Computed values

Formula, Symmetry, Case, Method, Result
SrNi₂O₆, P3̄1m, at the lattice parameters of SrPt₂O₆, rSCAN, average DOS within approximately ±0.2 eV of the Fermi level 0.950 states/eV per atom; DOS spin polarization near EF -99.99 %; maximum local spin moment 0.286 μ_B
Sc₃Sb₂Se, Immm, -, r2SCAN+SOC, cell volume per atom 23.8 Å³/atom
Ge₂Si₃C₂, R3m, external pressure of 1.5 GPa, N12, average DOS within approximately ±0.4 eV of the Fermi level 0.139 states/eV per atom
Ni₅In₃, Cmmm, "(010) biaxial strain, ε = -1.6%", PBEsol, cell volume per atom 13.5 Å³/atom